1. orthorhombic YAgSnS4 (yttrium silver tin sulfide) [No. 74]: DFT (r2SCAN) electron effective mass m_e* along the b direction 0.17 mₑ, c-axis electron effective mass 0.23 mₑ, electron effective mass along a 0.27 mₑ
2. orthorhombic Bi3NbO7 (bismuth niobium oxide) [No. 20]: DFT (r2SCAN) c-axis electron effective mass 0.48 mₑ, electron effective mass along a 1.2 mₑ, electron effective mass m_e* along the b direction 1.3 mₑ
3. monoclinic Li3Pm2SmS6 (lithium promethium samarium sulfide) [No. 12]: DFT (r2SCAN) electron effective mass along a 0.45 mₑ, electron effective mass m_e* along the b direction 0.45 mₑ, out-of-plane (⊥ ab) electron effective mass m* 0.52 mₑ
4. C12H7LaN2O7 [Cc]: r2SCAN+rVV10 electron effective mass m_e* along the b direction 1.6 mₑ, c-axis electron effective mass 2.2 mₑ
5. orthorhombic C7H10ClN [No. 29]: r2SCAN+rVV10 c-axis electron effective mass 1.5 mₑ, electron effective mass m_e* along the b direction 2.0 mₑ
6. TlAgTiF6 [P3]: DFT (r2SCAN) in-plane (ab) electron effective mass 10 mₑ
7. diopside-type CaMgGe2O6: DFT (r2SCAN) electron m* at 12° relative to the c axis 0.37 mₑ, m_n* at 12° to the bc-plane normal 0.44 mₑ, electron effective mass m_e* along the b direction 0.45 mₑ
8. Pb8Zn(BO3)6 [R-3]: DFT (r2SCAN) in-plane (ab) electron effective mass 1.8 mₑ, c-axis electron effective mass 4.0 mₑ
9. triclinic AuGeF6 [No. 2]: r2SCAN+rVV10 electron effective mass along a 18 mₑ
10. monoclinic In2NpBr4Cl2 [No. 12]: r2SCAN+rVV10 electron effective mass along a 5.7 mₑ, electron effective mass m_e* along the b direction 6.1 mₑ, out-of-plane (⊥ ab) electron effective mass m* 35 mₑ
11. Li5AtCl4 [P3m1]: DFT (r2SCAN) in-plane (ab) electron effective mass 0.54 mₑ, c-axis electron effective mass 47 mₑ
12. tetragonal RaCu2O4 (radium copper oxide) [No. 88]: DFT (r2SCAN) in-plane (ab) electron effective mass 7.7 mₑ, c-axis electron effective mass 15 mₑ
13. monoclinic K2SrCd2Se4 (potassium strontium cadmium selenide) [No. 12]: r2SCAN+rVV10 electron effective mass m_e* along the b direction 0.22 mₑ, m_e* (17° from [100]) 0.26 mₑ, effective electron mass at 17° to the ab-plane normal 0.29 mₑ
14. C16H14BrCuN2O [P-1]: r2SCAN+rVV10 electron effective mass at 19° from [101] 3.1 mₑ, m_e* (23° from [100]) 4.7 mₑ, effective mass of electrons (19° from the normal to the a–c plane) 26 mₑ
15. monoclinic CsPb2BiBr8 (cesium lead bismuth bromide) [No. 10]: r2SCAN+rVV10 conduction-band effective mass along the [101] axis 0.19 mₑ, electron effective mass m_e* along the b direction 4.7 mₑ, conduction-band effective mass along the [10−1] axis 6.4 mₑ
16. CeEu2TaO6 [P21/c]: r2SCAN+U electron effective mass m_e* along the b direction 0.90 mₑ, electron effective mass at 12° from [10−1] 1.5 mₑ, electron effective mass at 23° from [101] 1.8 mₑ
17. CsLiThSe3 [Cmcm]: r2SCAN+rVV10 electron effective mass along a 0.56 mₑ, c-axis electron effective mass 1.0 mₑ, electron effective mass m_e* along the b direction 1.9 mₑ
18. rhombohedral Fr4HgAs2 (francium mercury arsenide) [No. 166]: r2SCAN+rVV10 in-plane (ab) electron effective mass 0.24 mₑ, c-axis electron effective mass 0.25 mₑ
19. monoclinic NaTbSi2O6 [No. 14]: DFT (r2SCAN) c-axis electron effective mass 0.49 mₑ, electron effective mass m_e* along the b direction 0.50 mₑ, electron effective mass m* parallel to the reciprocal axis a* 0.51 mₑ
20. triclinic ordered Ba0.25Sr0.75CoO3 [No. 1]: r2SCAN+U m_e* (6° from [100]) 8.9 mₑ, electron effective mass at 10° from [011] 48 mₑ
21. monoclinic Tl3ScSb2Se6 [No. 12]: r2SCAN+rVV10 electron m* at 14° relative to the c axis 0.21 mₑ, m_n* at 14° to the bc-plane normal 0.30 mₑ, electron effective mass m_e* along the b direction 0.32 mₑ
22. orthorhombic SrGeOSe2 [No. 19]: DFT (r2SCAN) electron effective mass m_e* along the b direction 0.38 mₑ, c-axis electron effective mass 0.38 mₑ, electron effective mass along a 0.47 mₑ
23. rhombohedral Mg2TeI2 [No. 166]: r2SCAN+rVV10 in-plane (ab) electron effective mass 0.30 mₑ, c-axis electron effective mass 0.93 mₑ
24. RbAsSe2 [C2/c]: r2SCAN+rVV10 electron effective mass at 23° from [101] 0.51 mₑ, electron effective mass m_e* along the b direction 3.0 mₑ, electron effective mass at 24° from [10−1] 3.6 mₑ
25. rhombohedral Mg3CrTa3N8 (magnesium chromium tantalum nitride) [No. 166]: DFT (r2SCAN) in-plane (ab) electron effective mass 0.46 mₑ, c-axis electron effective mass 0.73 mₑ
26. monoclinic Y2WO4(TeO3)2 [No. 15]: DFT (r2SCAN) effective electron mass at 6° to the ab-plane normal 4.6 mₑ, electron effective mass m_e* along the b direction 11 mₑ, m_e* (6° from [100]) 14 mₑ
27. monoclinic Ba3Sr2CaTe6 (barium strontium calcium telluride) [No. 12]: r2SCAN+rVV10 electron m* at 18° relative to the c axis 0.37 mₑ, effective mass of electrons in the plane perpendicular to that direction 0.38 mₑ
28. orthorhombic FrHTe [No. 38]: r2SCAN+rVV10 electron effective mass along a 0.094 mₑ, c-axis electron effective mass 16 mₑ, electron effective mass m_e* along the b direction 17 mₑ
29. Rb3NpO4 [P2/c]: DFT (r2SCAN) electron m* at 7° relative to the c axis 8.4 mₑ
30. monoclinic Rb2Te5 (rubidium telluride) [No. 12]: r2SCAN+rVV10 m_n* at 28° to the bc-plane normal 0.079 mₑ, electron m* at 28° relative to the c axis 2.0 mₑ, electron effective mass m_e* along the b direction 2.5 mₑ
31. Mg2TeSe [I-42d]: r2SCAN+rVV10 in-plane (ab) electron effective mass 0.21 mₑ, c-axis electron effective mass 0.21 mₑ
32. NaTl2GaBr4 [P2/m]: r2SCAN+rVV10 electron effective mass m_e* along the b direction 0.27 mₑ, conduction-band effective mass along the [101] axis 0.29 mₑ, electron effective mass at 3° from [10−1] 0.63 mₑ